Computed values

Q: What does r²SCAN give for the (100) surface of Fe8Co in I4/mmm?
A: The surface energy γ is 2.46 J/m2.

Task: estimate the r²SCAN result for the orthorhombic LaIr$_{5}$Si$_{2}$ (110) surface in Immm.
Answer: surface energy γ 2.04 J/m2

Q: What does r²SCAN give for the (001) surface of Co9Si4B2 in I-42m?
A: The surface energy γ is 2.14 J/m2.

Task: estimate the r²SCAN result for the tetragonal Ni$_{15}$ZnGe$_{4}$ (100) surface in P4/mmm.
Answer: surface energy γ 2.25 J/m2

Task: estimate the r²SCAN result for the tetragonal Ta$_{4}$VSi$_{3}$ (100) surface in I4/mcm.
Answer: surface energy γ 2.83 J/m2

Task: estimate the r²SCAN result for the orthorhombic TiTaSi (013) surface in Fddd.
Answer: surface energy γ 2.51 J/m2

Task: estimate the r2SCAN+rVV10 result for the tetragonal Li$_{2}$ZnSnS$_{4}$ (101) surface in I$\bar{4}$2m.
Answer: surface energy γ 0.74 J/m2

Q: What does r2SCAN+rVV10 give for the cubic KNa$_{2}$Sb (331) surface in Fm$\bar{3}$m?
A: The surface energy γ is 0.45 J/m2.

Q: What does r²SCAN give for the tetragonal ZrIn$_{3}$ (001) surface in I4/mmm?
A: The surface energy γ is 0.91 J/m2.

Task: estimate the r2SCAN+rVV10 result for the cubic TiMoTc$_{2}$ (311) surface in Fm$\bar{3}$m.
Answer: surface energy γ 3.67 J/m2

Q: What does GGA-PBEsol give for the (20-21) surface of Zr2AlC MAX phase in P63/mmc?
A: The surface energy γ is 1.95 J/m2.

Q: What does r²SCAN give for the orthorhombic Y$_{4}$PtS$_{2}$ (011) surface in Cmcm?
A: The surface energy γ is 0.90 J/m2.

Q: What does r²SCAN give for the (100) surface of Sr16ScRh7Ta8O48 in I4/m?
A: The surface energy γ is 1.54 J/m2.

Task: estimate the r²SCAN result for the orthorhombic La$_{3}$Ni$_{3}$Al (010) surface in Cmcm (no spin).
Answer: surface energy γ 0.88 J/m2

Task: estimate the r²SCAN result for the (01-12) surface of TaNb2Be9 in R-3m.
Answer: surface energy γ 2.71 J/m2

Task: estimate the r²SCAN result for the (10-12) surface of LiNiBi2 in P-3m1 (no spin).
Answer: surface energy γ 0.54 J/m2